With rSCAN, we obtain for fluorite-type silica a total energy with respect to the P1 structure of 1286 meV/atom.